SiO₂ (amorphous, dried, strained and exposed Si, free OH: 1.4/nm²), S atom (bonded to 2 H, and to Si of the surface) of intact adsorbed H2S, coverage 0.69 per nm² | HSE06 ΔSCF on r2SCAN+rVV10 geometries (remark: its lab check passed, but had no case like this; one small patch, and a learned potential made the glass; the surface is metastable, as it has a lower form) | core-level S 2p3/2 binding energy (from the vacuum level of the adsorbate-free surface, calibrated to one measured line): 171.77 eV
Mo-site Co paired with a neighbouring S vacancy in free-standing ML 2H-MoS₂ | rev-vdW-DF2 (remark: not checked against measurements) | formation energy when neutral (from hcp Co, bcc Mo and α-S): 4.95 eV
gas-phase reaction Sn(acac)2 + H2O → Sn(OH)(acac) + Hacac, acac: acetylacetonato | transition-state theory on PBE0-D3(BJ) (remark: not checked against measurements; the barrier from the reactants' complex may be much higher) | log10 of the rate per molecule in s⁻¹ under 100 Pa of the co-reactant (200 °C): -4.0 | log10 of the rate per molecule in s⁻¹ under 100 Pa of the co-reactant (300 °C): -2.9 | log10 of the rate per molecule in s⁻¹ under 100 Pa of the co-reactant (400 °C): -2.1
Si(001)/SiO₂/Al₂O₃ stack on the silicon substrate, interface 1, the upper (001) face of Si against SiO2 | DFT-HSE06 (remark: one small model of the interface; this method missed its lab check) | valence band offset (VBM of Si less that of amorphous SiO2): 3.81 eV | conduction band offset (CBM of amorphous SiO2 less that of Si): 2.54 eV
reaction [Bi(OH)₃] + H₂O ⇌ [Bi(OH)₄]⁻ + H⁺ in aqueous solution | ωB97M-V/SMD//B3LYP-D4 with no outer waters and a literature proton hydration energy (remark: this method missed its lab check; the method's mean absolute error on like measurements is 4.1 log units) | pKa at 25 °C: 16.0 | standard Gibbs energy of reaction at 25 °C: 91.2 kJ/mol
perovskite SrTiO₃ with 5 Ti replaced by Hf in a supercell of 8 formula units, one quasi-random cell, stress-free, space group P1, pseudocubic axes a ≤ b ≤ c, single domain at 0 K and fixed strain | DFT (LDA) (remark: the same calculation in r2SCAN+rVV10 missed its lab check; the cell is polar, so this may be a frozen ferroelectric's response; omits the quantum motion that keeps real SrTiO3 non-polar) | lowest principal static permittivity: 39.1 | middle principal static permittivity: 41.8 | highest principal static permittivity: 59.5
wurtzite-type AlN with zinc substituted on 8.33% and zirconium on 8.33% of the cation sites, (0001) film at +1% biaxial strain, one quasi-random Al40Zn4Zr4N48 cell, single domain | DFT-r2SCAN (remark: not checked against measurements) | piezoelectric constant e33: 1.91 C/m² | piezoelectric constant e31: -0.57 C/m² | piezoelectric constant e15: -0.24 C/m² | piezoelectric constant e31,f of a clamped film: -1.28 C/m²
layer of H adatoms on the Si-terminated HfSi(210) surface (b < c < a setting), 1.07 nm² cell | rev-vdW-DF2 (remark: lies above a mixture of thinner and denser layers in rev-vdW-DF2) | work function (9.4 per nm²): 4.46 eV | mean Bader charge per adsorbate (9.4 per nm²): -0.54 e